Simulation summary

Within DFT-r2SCAN, a (1 0 4)-oriented As₂CaRh₂ surface (I4/mmm, #139) is found to have a surface energy per unit area of 0.61 J/m^2.
Be₂Se₃Zn (R3m, #160) was studied in r2SCAN+rVV10, where its elastic shear modulus equals 44 GPa and its Young modulus equals 110 GPa.